Simulation summary

compound, case, functional, d(Cr–S) [angstrom]
gaseous CrS⁻, "sextet, anion of: chromium monosulfide", ωB97X-D3(BJ), 2.146